transition-state theory on rev-vdW-DF2//r2SCAN+rVV10 run on amorphous Si3N4 with 4.3 NH2 and 4.3 NH per nm², reaction C6H5S* + H* → PhSH at a full inhibitor layer of benzenethiol (bound by PhSH + NH2* → C6H5S* + NH3; 3.4 per nm²), 1.16 nm² cell (remark: r2SCAN+rVV10 missed its lab check on layers' densities and losses; its edge-sharing tetrahedra may be unusually reactive; one patch of a glass that a learned potential made; the slab has a lower form; with estimated vibrations) finished: Arrhenius desorption energy E_des of the gaseous product, T = 250 °C = 0.68 eV, lg(k_des/s⁻¹) for gaseous product desorption, T = 250 °C = 10.3
transition-state theory on rev-vdW-DF2//r2SCAN+rVV10 run on unpassivated a-HfO2 slab without adsorbates, reaction [C6H5N]H* + MoCl5 → [C6H5N]MoCl4* + HCl at a full inhibitor layer of aniline (bound by aniline → C6H6N* + H*; 1.7 per nm²), less one molecule per cell,, surface cell area 1.19 nm², p = 10 Pa (remark: not checked against measurements; an upper limit; one patch of a glass that a learned potential made; other bonds change too; the reference layer relaxed to a lower form; with estimated vibrations) finished: Arrhenius desorption energy E_des of the gaseous product, T = 400 °C = 0.82 eV, lg(k_des/s⁻¹) for gaseous product desorption, T = 400 °C = 8.4